Formula & Symmetry & System & Functional & Remark & ΔE relative to Pbcn [meV per atom] \\
\hline
carbon diselenide & P4$_2$/mnm, No. 136 & P41212 starting geometry & GAM & doubtful: it includes the strain energy of another functional's geometry & -2.57 \\